crystal, system, functional, remark, result
amorphous InGaO_x (In/Ga = 2/1), "In atom (bonded to 6 O; 3.61 Å from the defect) at interstitial H (charge -1; as H on metal; nearest metals Ga at 1.6 Å, In at 2.1 Å, Ga at 3.0 Å, Ga at 3.1 Å and Ga at 3.4 Å)", LAK on r2SCAN geometries, "such values missed their lab check, which had only other elements; a learned potential made the glass; usually not the lowest form at this charge", quadrupole coupling constant C_Q of ¹¹⁵In -179 MHz
amorphous In-Zn oxide (In:Zn = 5:1), "In atom (bonded to 6 O at 2.10 to 2.25 Å), defect-free, quenched sample 4", r2SCAN meta-GGA, "such values missed their lab check, which had only other elements; a learned potential made the glass", quadrupole coupling constant C_Q of ¹¹⁵In -139 MHz; quadrupolar asymmetry parameter η_Q 0.63